potassium yttrium tetrafluoride, (11-20)-oriented film, thickness: approx. 8 Å, indexing: ordered cell; HSE06@PBE; computed smallest direct gap: 8.459 eV
tetragonal Mg3Zn2O5 in I4/mmm, (1 1 0) slab, t_film = 6.4 Å; r²SCAN+D3(BJ)-ATM; IP: 5.09 eV
monoclinic Ga2Al4As3Sb3 in Cm, Se_Sb (site 1 of 3), with 11.1% selenium; DFT (PBEsol); computed widest DOS gap near the Fermi level E_F: 0.459 eV; computed HOMO-LUMO gap: 0.000 eV
rhombohedral Mg2Zn3Te5 in R3m, (0 1 0) slab, t_film = 4.4 Å; PBE+U; electron affinity χ: 2.95 eV